Simulation summary

Ta3NbSe8 (R3m) by MACE-MPA-0 (machine-learned potential) (remark: doubtful: it includes the strain energy of another functional's geometry) -> enthalpy of mixing ΔH_mix from the R3m end members TaSe2 and NbSe2 -4.039 meV per atom